First-principles data

Task: estimate the r2SCAN+rVV10 result for tricarbonyl(trimethylenemethane)ruthenium adsorbed on a full inhibitor layer of ethanol (bound by EtOH → C2H5O* + ½ H2; 5.7 per nm²), less one molecule per cell, on clean Ru(0001) (1.57 nm² supercell) (remark: it binds more strongly between the inhibitors).
Answer: shortest oxygen–hydrogen distance, from the molecule to an inhibitor 2.68 Å, h(Ru) of the precursor above the uppermost heavy atom of the unperturbed layer 3.0 Å and q_Bader of the adsorbed molecule -0.01 e

Q: What does RPBE give for SiO₂ (P3₁21, #152) (α-quartz type, under purely uniaxial tensile stress along [101̄0])?
A: The σ_true at 27.5% tensile strain is 42.3 GPa, the σ_true at 30% tensile strain is 46.0 GPa, the σ_true at 32.5% tensile strain is 49.4 GPa, the σ_true at 35% tensile strain is 52.5 GPa and the σ_true at 37.5% tensile strain is 53.8 GPa.

Task: estimate the HSE06 on r2SCAN geometries result for an In atom (neighbours O at 2.02, 2.08, 2.13, 2.25 and 2.30 Å; nearest metal Zn at 2.98 Å; 5.04 Å from the defect) at an O vacancy (charge +1; the missing O was bonded to 1 In, 1 Ga and 1 Zn; nearest metals Ga at 1.9 Å, Zn at 2.3 Å, In at 2.5 Å, Zn at 3.2 Å and In at 3.4 Å) in am-InGaZnO₄ (remark: a learned potential made the glass; it may ionize in a larger cell; this form is never the stable one in HSE06).
Answer: s-orbital spin population in the atom's PAW sphere 0.009 electrons, p-orbital spin population in the atom's PAW sphere 0.004 electrons and net spin of d character in the atom's projector augmented-wave sphere 0.001 electrons

Q: What does PBEsol on r2SCAN+rVV10 geometries give for a substrate-free HfO₂ film 8 cation layers thick, cut parallel to the (112) plane of the tetragonal P42/nmc crystal (top and bottom surfaces each with 2 H₂O added per 36 Å², Miller indices of the 3.6 × 3.6 × 5.2 Å cell) (remark: the same calculation in r2SCAN+rVV10 missed its lab check; it may have no barrier to the lower form; only metastable)?
A: The surface energy per unit area (mean of both faces, relative to the crystal and free H2O at 0 K) is 0.18 J/m² and the ΔE per adsorbed H₂O with respect to the clean film (negative when adsorption is favored) is -1.726 eV.

Task: estimate the r2SCAN+rVV10 result for the reaction GaCH3(g) + H* → GaH(CH3)* (insertion in a surface bond) at a surface Si atom on H-covered Si(001)-2×1 (2.36 nm² cell).
Answer: length of the newly formed Ga–Si bond in the product 2.39 Å and length of the newly formed Ga–H bond in the product 1.56 Å

Q: What does r2SCAN+rVV10 give for the reaction OH* + aniline → NHPh* + H2O on amorphous Ta₂O₅ surface with an OH density of 4.7 nm⁻² (1.27 nm² supercell) (remark: one patch of a glass that a learned potential made; the slab has a lower form)?
A: The d_TS(H–O) of the bond formed in the reaction is 1.13 Å, the d_TS(Ta–N) of the bond formed in the reaction is 2.20 Å, the N–H separation at the saddle point for the bond that breaks is 1.40 Å, the Ta–O separation at the saddle point for the bond that breaks is 2.19 Å, the TS imaginary frequency (lower bound) is 845 cm^-1 and the ZPE correction to the transition-state energy, relative to the separated reactants is -0.04 eV.

Task: estimate the PBEsol result for Cl substituting for Al at the coincidence interface of Al3Sc(111) with Si-terminated 3C-SiC(111) (one solute atom per 1.16 nm², matched at 4:13 surface cells, rotated by 13.9°, SiC strained by 4.1% and 4.1%) (remark: the same calculation in r2SCAN missed its lab check; an idealized interface, with no sites tried inside the SiC; the conductor would break within itself first; includes a transfer of charge that parted faces wouldn't have).
Answer: Rice-Wang ΔW_sep per solute, solute retained on the cleaved SiC surface (< 0 embrittling) -1.83 eV

Q: What does RPBE//rev-vdW-DF2 give for MoI₂ on the (111) surface of molybdenum (remark: the same calculation in rev-vdW-DF2 missed its lab check)?
A: The formation energy with Mo(s), HI(g) and H₂(g) as reference states is -3.99 eV.

Q: What does ωB97X-D3(BJ) give for the gas-phase protolysis MoOF4 + CH3OH → MoO(CH3O)F3 + HF?
A: The Mo–O internuclear separation for the new bond in the first-listed product is 1.83 Å, the Mayer bond order (MBO) of the newly formed Mo–O bond in the first product is 1.08, the net atomic charge of Mo in the first product by Hirshfeld partitioning is 1.07 e, the H–F internuclear separation for the new bond in the second-listed product is 0.93 Å and the Mayer bond index for the H-F bond formed in the second product is 0.97.

Q: What does r2SCAN give for Y on Si's site in β-Si3N4 (P63/m) (net spin 2 μB at charge +1 and 1 μB at charge 0) (remark: it has rearranged away from the named sites; one charge would lose its carrier to a band; such energies were too low in their lab check)?
A: The vertical emission energy for radiative electron capture at charge state +1 is 4.42 eV and the vertical optical transition energy for hole ionization at q = +1 is 0.57 eV.